{"formula": "polar orthorhombic (Pca21) Hf0.5Zr0.5O2 with La on 6.25% of the cation sites, Ti on 3.12% of the cation sites and compensating vacancies on 1.56% of the O sites", "case": "stress-free, one quasi-random Zr15Hf14La2TiO63 cell, uniform polarization reversal through the tetragonal structure", "xc": "HSE06 on r²SCAN+rVV10 geometries", "theoretical band gap (at the transition state) [eV]": 4.80}
{"formula": "rock-salt MgO with 2 Be for Mg in 16 formula units", "case": "one quasi-random cell, (001) film clamped to the lattice of VN, space group P1", "xc": "HSE06 on r²SCAN+rVV10 geometries", "remark": "not checked against measurements", "theoretical band gap [eV]": 6.67}
{"formula": "polar orthorhombic (Pca21) Hf0.5Zr0.5O2 with Mg on 3.12% of the cation sites and compensating vacancies on 1.56% of the O sites", "case": "(001) film, ε_xx = ε_yy = +1%, single SQS cell (Zr16Hf15MgO63)", "xc": "r²SCAN+rVV10", "remark": "not checked against measurements", "theoretical band gap (counting any defect levels) [eV]": 4.07}
{"formula": "monolayer Bi2Se3 on a polar monolayer of α-In2Se3", "case": "1×1 on 1×1 cells, the polar layer strained to fit, the polar layer's dipole away from Bi2Se3, which lies on its sixfold side", "xc": "rev-vdW-DF2", "remark": "not checked against measurements", "theoretical band gap [eV]": 0.41}
{"formula": "o-ZrO2 (Pca21) with 6.25 cation % La filled layer by layer into adjacent cation planes stacked along [001] and compensating vacancies at 1.56% of the O positions", "case": "Zr30La2O63 cell at its equilibrium lattice parameters", "xc": "HSE06 on r²SCAN+rVV10 geometries", "remark": "not checked against measurements", "theoretical band gap (counting any defect levels) [eV]": 5.03}
{"formula": "4H hexagonal YScO3", "case": "stress-free, space group P31c", "xc": "HSE06 on r²SCAN+rVV10 geometries", "remark": "not checked against measurements; the 4H hexagonal cell is probably only metastable; the 4H hexagonal cell's phonons weren't tested", "theoretical band gap [eV]": 5.72}
{"formula": "wurtzite AlN doped with Hf (6.25% of cation sites), charge-compensated by cation vacancies (2.08% of cation sites)", "case": "(0001) film, ε_xx = ε_yy = -2%, single SQS cell (Al44Hf3N48)", "xc": "HSE06 on r²SCAN+rVV10 geometries", "remark": "this method missed its lab check", "theoretical band gap (counting any defect levels) [eV]": 3.96}
{"formula": "sphalerite-structure Al0.67Sc0.33N:In (16.7 at.% of cations)", "case": "fully relaxed Al24Sc16In8N48 supercell, one special quasi-random structure", "xc": "HSE06 on r²SCAN+rVV10 geometries", "remark": "this method missed its lab check", "theoretical band gap (counting any defect levels) [eV]": 3.83}
{"formula": "polar orthorhombic (Pca21) HfO2 with Cr on 6.25% of the cation sites and compensating vacancies on 1.56% of the O sites", "case": "stress-free, one quasi-random Hf30Cr2O63 cell", "xc": "LDA", "remark": "not checked against measurements", "theoretical band gap (counting any defect levels) [eV]": 1.48}
{"formula": "rutile TiO2", "case": "(111) film strained 50% of the way to the lattice of WO2, space group C2/c", "xc": "DD-PBE0 on r²SCAN+rVV10 geometries", "remark": "not checked against measurements", "theoretical band gap [eV]": 3.19}
{"formula": "Lu-doped wurtzite AlN with Lu on 8.33% of cation sites", "case": "zero stress, single Al44Lu4N48 SQS, lowest-energy unconstrained switching path found, 48 f.u. reversed", "xc": "HSE06 on r²SCAN+rVV10 geometries", "theoretical band gap (at the transition state) [eV]": 4.68}
{"formula": "rutile TiO2 with 2 Al for Ti and 1 O vacancy in 16 formula units", "case": "lowest arrangement found, (110) film clamped to the lattice of SnO2, space group P1", "xc": "r²SCAN+rVV10", "remark": "not checked against measurements; the rutile cell can't hold a distortion that may lower it; for one orientation of the dopants", "theoretical band gap [eV]": 2.51}
{"formula": "Mg-doped wurtzite ZnO with Mg on 16.7% of cation sites", "case": "(0001) film, ε_xx = ε_yy = +3%, single SQS cell (Zn40Mg8O48)", "xc": "HSE06 on r²SCAN+rVV10 geometries", "remark": "this method missed its lab check", "theoretical band gap (counting any defect levels) [eV]": 2.96}
{"formula": "layered hexagonal ZnO alloyed with Na and Al (16.7% and 16.7% of the cation sublattice, respectively), flat layers imposed", "case": "fully relaxed Zn32Na8Al8O48 supercell, one special quasi-random structure", "xc": "PBEsol", "remark": "the same calculation in HSE06 missed its lab check", "theoretical band gap (counting any defect levels) [eV]": 0.89}
{"formula": "polar orthorhombic (Pca21) HfO2 with Al on 12.5% of the cation sites and compensating vacancies on 3.12% of the O sites, with the dopants filling adjacent cation planes in turn, normal to the polar phase's b axis", "case": "stress-free, Hf28Al4O62 cell", "xc": "r²SCAN+rVV10", "remark": "not checked against measurements", "theoretical band gap (counting any defect levels) [eV]": 4.45}
{"formula": "lanthanum-doped Hf0.5Zr0.5O2, monoclinic P21/c polymorph, 6.25% cation-site substitution, 1.56% of O sites vacant as compensation", "case": "coherent with the (001) plane of the polar phase at -1% biaxial strain, in its own most stable orientation, one SQS supercell (Hf15Zr15La2O63)", "xc": "HSE06 on r²SCAN+rVV10 geometries", "remark": "not checked against measurements", "theoretical band gap (counting any defect levels) [eV]": 5.08}